Simulation summary

Compound, Symmetry, System, Functional, Remark, Relative change in the (0001) interplanar spacing [%]
TiMoTe4, P-3m1, -3% biaxial strain in the (0001) plane, rev-vdW-DF2, -, 2.689
HfZrVN3, P3m1, -2.4% biaxial strain in the (0001) plane, DFT-r2SCAN, doubtful, 2.180